crystal  symmetry  method  result
PtPd2CuO6  Cmmm  r²SCAN+U  interband ε2 (3 eV) 14; interband ε2 (5 eV) 4.2
TiCu2S4  Imma  DFT-r2SCAN  interband ε2 (0.5 eV) 30; interband ε2 (0.75 eV) 30; interband ε2 (1 eV) 34; interband ε2 (1.25 eV) 21; interband ε2 (1.5 eV) 12; interband ε2 (2 eV) 12
Zn7Au4Sr3  C2/m  DFT-r2SCAN  interband ε2 (0.5 eV) 97; interband ε2 (0.75 eV) 54; interband ε2 (1 eV) 45; interband ε2 (1.25 eV) 34; interband ε2 (1.5 eV) 26; interband ε2 (2 eV) 14
Sn4Zn4Sr3  Immm  DFT-r2SCAN  interband ε2 (3 eV) 14; interband ε2 (5 eV) 5.8
Li2HfPd2  I4/mmm  DFT-r2SCAN  interband ε2 (3 eV) 7.5; interband ε2 (5 eV) 6.6
LaPO  Cmcm  DFT-r2SCAN  interband ε2 (0.5 eV) 46; interband ε2 (0.75 eV) 15; interband ε2 (1 eV) 4.6; interband ε2 (1.25 eV) 2.1; interband ε2 (1.5 eV) 1.2; interband ε2 (2 eV) 0.62
Bi4Y5S  I4/m  r²SCAN+rVV10  interband ε2 (0.5 eV) 3.3; interband ε2 (0.75 eV) 2.2; interband ε2 (1 eV) 4.5; interband ε2 (1.25 eV) 7.7; interband ε2 (1.5 eV) 8.1; interband ε2 (2 eV) 11
SrZnGe  P63/mmc  DFT-r2SCAN  interband ε2 (0.5 eV) 11; interband ε2 (0.75 eV) 7.1; interband ε2 (1 eV) 7.9; interband ε2 (1.25 eV) 8.2; interband ε2 (1.5 eV) 13; interband ε2 (2 eV) 23